Calculated properties

Within HSE, a P atom occupying an Al lattice site in Al<sub>2</sub>SbAs in P-4m2 (alloy with an ordered atomic arrangement) (remark: spin-orbit coupling matters here, and is left out) is found to have a trap level E<sub>t</sub> − E<sub>v</sub> (2+/+) of 0.36 eV, a trap depth E<sub>c</sub> − E<sub>t</sub> (2+/+) of 0.98 eV, a trap level E<sub>t</sub> − E<sub>v</sub> (+/0) of 0.71 eV and a donor ionization energy (+/0) of 0.64 eV.
HCOOH* → COOH* + H* on Ru(0001) precovered with 0.6 cymene nm⁻² (1.59 nm² cell, cymene: p-cymene) was studied in RPBE//rev-vdW-DF2 (remark: the clean surface's cell may differ in width), where its transition-state energy relative to that on the clean surface, both referenced to the gas phase equals 0.03 eV.
A Ga atom (with a share of the trapped electrons; neighbours O at 1.90, 1.90 and 1.94 Å; nearest metal Ga at 2.65 Å; 1.55 Å from the defect) at an O vacancy (charge 0; the missing O was bonded to 3 Ga; nearest metals Ga at 1.5 Å, Ga at 1.6 Å, Ga at 2.1 Å, Ga at 3.3 Å and Ga at 3.4 Å) in amorphous In-Ga mixed oxide with a molar In-to-Ga ratio of 1:5 was studied in r²SCAN (remark: not checked against measurements; a learned potential made the glass; with the core hole its sign may differ), where its Ga 1s binding energy shift without final-state effects, relative to the Ga average in the defect-free film equals 0.29 eV and its initial-state ΔBE(Ga 1s) vs. the same atom without the defect equals -0.19 eV.
W diffusion along the Σ3(111)[1-10] symmetric tilt GB in fcc Ir was studied in r²SCAN (remark: this method missed its lab check), where its W–V pair migration energy along [1-10] (Ir sites) equals 2.95 eV and its W–V pair migration energy along [11-2] (Ir sites) equals 2.95 eV.
An O atom (neighbours Ga at 1.86 Å (which has 4 O), Ga at 1.89 Å (4 O), Ga at 1.98 Å (4 O); 1.81 Å from the defect) at an O vacancy (charge +2; the missing O was bonded to 3 Ga; nearest metals Ga at 1.8 Å, Ga at 2.4 Å, Ga at 2.6 Å, Ga at 2.9 Å and Ga at 3.3 Å) in amorphous Ga-Zn mixed oxide with a molar Ga-to-Zn ratio of 5:1 was studied in r²SCAN (remark: such values missed their lab check; a learned potential made the glass; includes a lasting rearrangement of the glass), where its ¹⁷O QCC (C_Q) equals 5.74 MHz and its electric field gradient asymmetry parameter equals 0.39.
the reaction Al(hfac)I2* → Al(hfac)I* + I* on Al/Cu-terminated η2-CuAl(001) (axes b < c < a) (hfac: hexafluoroacetylacetonate) was studied in r2SCAN+rVV10//rev-vdW-DF2 (remark: the same calculation in rev-vdW-DF2 missed its lab check), where its forward activation barrier from the adsorbed reactant equals 0.05 eV and its TS energy vs. gas-phase reactant equals -3.14 eV.
One H2O molecule in amorphous phase of ZrSiO<sub>4</sub> (at one cell's bottleneck, in a ring of 1 Zr, 6 Si and 7 O atoms, centred 1.88 Å from the nearest atom of the undisturbed glass, closest contact H to O 1.92 Å) was studied in r2SCAN+rVV10 (remark: not checked against measurements; a learned potential made the glass; for the intact gas, which may also react with the glass; a lower path may be missing), where its activation energy of permeability (peak of the lowest-barrier path across the glass, gas-phase reference) equals 0.49 eV, its percolation barrier for diffusion through the glass, measured from the deepest site equals 1.61 eV and its ZPE correction to the permeation barrier equals 0.13 eV.
The etch reaction MnCl2(s) + iPrOH(g) → MnCl(OiPr)(g) + HCl(g) of bulk solid phase of MnCl<sub>2</sub> in R-3m was studied in ωB97M-V//r2SCAN+rVV10 (remark: only r2SCAN+rVV10 has a lab check's verdict), where its overall reaction energy per removed atom equals 3.35 eV.